{"compound": "PtBe2", "space_group": "#62", "method": "r2SCAN", "density [g/cm³]": 11.35, "energy above competing phases [meV/atom]": 35, "cohesive energy [eV/atom]": 5.05, "states at Fermi level [per eV per atom]": 0.23}